Computed values

Task: estimate the r2SCAN ΔSCF on r2SCAN+rVV10 geometries result for a Cl atom (no bond to the surface; accepting an H bond from N, accepting 2 H bonds from O) of reacted HCl (split into Cl (with no bond to the surface) and H (on O)) on AlN(10-10) with one OH on each surface Al atom and one H on each surface N atom (θ = 1.08 nm⁻²) (remark: its lab check passed, but had no case like this; the surface is metastable, as it has a lower form; other products may be lower).
Answer: core-level Cl 2p3/2 binding energy (from the vacuum level of the adsorbate-free surface, calibrated to one measured line) 202.61 eV